Computed values

| crystal | symmetry | case | method | remark | result |
|---|---|---|---|---|---|
| α-quartz SiO2 | P3221 | P on Si's site next to a vacancy of O, charge 0, spin 1/2, about C1 symmetry, nucleus: O with 2 Si at 1.61 to 1.64 Å, 1.64 Å from the atom with the most spin, the higher in isotropic coupling's size of 2 such | hybrid DFT (HSE06) | - | ¹⁷O isotropic hyperfine coupling constant -48.5 MHz; anisotropic ¹⁷O hyperfine coupling constant b (A∥ = a + 2b) -12.6 MHz; ¹⁷O quadrupole coupling constant -4.61 MHz; ηQ 0.47; spin-up minus spin-down electron count in the atom's Voronoi cell 0.076 electrons; l = 0 projected spin population in the atom's PAW sphere 0.006 electrons |
| monoclinic HfO₂ | - | C interstitial (Cᵢ), charge -1, spin 1/2, about C1 symmetry, nucleus: O with 3 Hf at 2.03 to 2.15 Å, 2.65 Å from the atom with the most spin | DD-PBE0 on HSE06 geometries | this charge is never the stable one | ¹⁷O isotropic hyperfine coupling constant -14.1 MHz; anisotropic ¹⁷O hyperfine coupling constant b (A∥ = a + 2b) -5.95 MHz; ¹⁷O quadrupole coupling constant 1.06 MHz; spin-up minus spin-down electron count in the atom's Voronoi cell 0.038 electrons |
| indium gallium zinc oxide InGaZnO₄ | P2/m | F-F pair (Fᵢ–Fᵢ), Ga and Zn ordered in rows, charge -1, spin 1/2, about Cs symmetry, nucleus: O with 2 Zn at 1.91 to 2.04 Å and 2 Ga at 1.93 to 2.05 Å, 2.44 Å from the atom with the most spin, mean of 2 alike | PBEsol on HSE06 geometries | this charge is never the stable one | ¹⁷O isotropic hyperfine coupling constant -8.39 MHz; anisotropic ¹⁷O hyperfine coupling constant b (A∥ = a + 2b) -14.0 MHz; ¹⁷O quadrupole coupling constant -1.45 MHz; spin-up minus spin-down electron count in the atom's Voronoi cell 0.082 electrons |
| alpha-Al2O3 | R-3c | interstitial C, charge +1, spin 1/2, about C1 symmetry, nucleus: O with 4 Al at 1.86 to 2.00 Å, 2.4 Å from the atom with the most spin | DD-PBE0 on HSE06 geometries | this charge is never the stable one | ¹⁷O isotropic hyperfine coupling constant -33.1 MHz; anisotropic ¹⁷O hyperfine coupling constant b (A∥ = a + 2b) -7.90 MHz; ¹⁷O quadrupole coupling constant 2.86 MHz; spin-up minus spin-down electron count in the atom's Voronoi cell 0.049 electrons |